NiSc2O4 (space group R-3m) | r2SCAN+U | ρ: 4.77 g/cm³ | energy above the lowest-energy combination of other phases: 156 meV atom⁻¹
Li3PO4 (space group P-43n) | DFT-r2SCAN | E_form: -2.47 eV/atom; vs lab value: Li3PO4 (phase not stated): formation enthalpy = -2095.8 kJ/mol, or -2.7152 eV/atom (298.15 K)
Ta2O5(CO2) (space group P-1) | r2SCAN+rVV10 | atomic volume: 14.2 Å³/atom
Mn3Te2Cl4 (space group Pnnm) | r2SCAN+rVV10 | ρ: 4.28 g/cm³ | energy above the lowest-energy combination of other phases: 100 meV atom⁻¹ | cohesion energy: 3.44 eV/atom
KAl23O34 (space group Amm2) | DFT-HSE06 | theoretical band gap Eg: 3.19 eV
As2Te3 (space group Cmc21) | r2SCAN+D4 | G-modulus: 6 GPa | elastic modulus (E): 15 GPa
TlNiInI6 (space group P-1) | r2SCAN+U | theoretical band gap Eg: 1.79 eV
Ho2Fe2Ge2C (space group C2/m) | DFT-r2SCAN | atomic volume: 16.3 Å³/atom